When the cubic PdAl2(110) surface (Fm-3m, cubic) (18.7 Å film) is calculated with rMGGAC, the theoretical band gap is 0.00 eV. When the tetragonal MgZrN2(110) surface (I4_1/amd, tetragonal) (14.1 Å film) is calculated with mTASK, the theoretical band gap is 1.76 eV. We ran HISS+SOC on the orthorhombic CdZn4S3Te2(100) surface (Imm2, orthorhombic) (8.1 Å film) and found that its theoretical band gap is 2.69 eV. When tetragonal CaNi4Sn6 (I-42m, tetragonal) is calculated with r2SCAN-L, the theoretical band gap is 0.00 eV. We ran HSEsol on the (11-20) surface of Ru2Co3Ni (P3m1) (5.2 Å film) and found that its theoretical band gap is 0.00 eV. When Ca2PbBr6 (C2/m) is calculated with r2SCAN+D3(BJ), the theoretical band gap is 3.85 eV. When the orthorhombic Ca2ZrO4(010) surface (Pbam, orthorhombic) (19.6 Å film) is calculated with HSE06, the theoretical band gap is 4.64 eV. We ran HSE06 on the tetragonal Na2ZnSiSe4(100) surface (I-4, tetragonal) (13.3 Å film) and found that its theoretical band gap is 3.24 eV. When the tetragonal Sr2CoOsO6(100) surface (11.0 Å film) is calculated with r2SCAN (remark: doubtful), the theoretical band gap is 0.00 eV. We ran HSE06+D3 on monoclinic Bi6Se2S4Te3 (Cm, monoclinic) and found that its theoretical band gap is 1.11 eV. When the (10-10) surface of ScTiNi (P-62m) (3.6 Å film) is calculated with MS-B86bl, the theoretical band gap is 0.00 eV. We ran HSE06 on the (11-20) surface of Mn4AuC2As (P-6m2) (7.4 Å film) and found that its theoretical band gap is 0.00 eV. We ran HSE06 on the orthorhombic CaLaNiCu(110) surface (Amm2, orthorhombic) (7.1 Å film) and found that its theoretical band gap is 0.00 eV. We ran BEEF-vdW on tetragonal Au4In5Sn3 (I-42m, tetragonal) and found that its theoretical band gap is 0.00 eV. When the (101) surface of Hf5MoRu4 (P4/mmm) (9.5 Å film) is calculated with HSE06, the theoretical band gap is 0.00 eV. When a sheet of Hf2SeTe3 (Pm) (2 layers) is calculated with LDA, the theoretical band gap is 0.00 eV. When the monoclinic TaNb2W8(001) surface (C2/m, monoclinic) (6.9 Å film) is calculated with HSE06, the theoretical band gap is 0.00 eV. We ran r2SCAN on the orthorhombic BaMgH4(110) surface (Cmcm, orthorhombic) (11.8 Å film) and found that its theoretical band gap is 2.69 eV. When rhombohedral Hf2WAl3 (R-3m, rhombohedral) is calculated with HISS, the theoretical band gap is 0.00 eV. We ran HSE06 on YbPb3 (Pm-3m) and found that its theoretical band gap is 0.00 eV. Experiment gives it a band gap of 0 eV (L1_2, a metal, no gap). We ran PBEsol on the (100) surface of ScTi2PtN (I4/mcm) (8.5 Å film) and found that its theoretical band gap is 0.00 eV. We ran HISS+SOC on monoclinic Pt2PdGe (C2/m, monoclinic) and found that its theoretical band gap is 0.00 eV. When orthorhombic Eu2Zn4SiGe3 (Amm2, orthorhombic) is calculated with HSE06, the theoretical band gap is 0.00 eV. We ran N12-SX on orthorhombic LiLa2O3H (Immm, orthorhombic) and found that its theoretical band gap is 3.29 eV. When a film, in (11-20) orientation, of PdAuCuSn2 (about 9 Å thick (on the ordered crystal's own axes), with In for the outermost Sn) is calculated with HSEsol, the theoretical band gap is 0.00 eV. When monoclinic InGaAl6As6BiSb (Cm, monoclinic) is calculated with r2SCAN, the theoretical band gap is 0.26 eV. We ran PBEsol on orthorhombic BaCaSn (Pnma, orthorhombic) and found that its theoretical band gap is 0.21 eV. When a (100) film of Au3Ag8 (about 9 Å thick ({510} on the underlying cubic axes), with Zn for the outermost Ag) is calculated with LDA, the theoretical band gap is 0.00 eV. We ran HSE06 on the monoclinic Cd3Se2Te(010) surface (Cc, monoclinic) (7.6 Å film) and found that its theoretical band gap is 2.12 eV. When Mg3SSe2 (Immm) is calculated with SCAN, the theoretical band gap is 2.62 eV. We ran AM05 on the orthorhombic Au5Cu6Zn(001) surface (Immm, orthorhombic) (17.7 Å film) and found that its theoretical band gap is 0.00 eV. We ran LDA on the tetragonal Mg8La(110) surface (I4/mmm, tetragonal) (20.3 Å film) and found that its theoretical band gap is 0.00 eV.